DFT results

formula	case	theory	remark	O 1s BE vs. amorphous HfO$_{2}$ VBM (calibrated to one measured line) [eV]
amorphous SiO$_{2}$ with an amorphous HfO$_{2}$ overlayer	mean line of the regular O atoms inside the amorphous SiO2 in a stack	PBEsol ΔSCF on HSE06 geometries	one small model of the interface; includes this model's interface dipole	530.39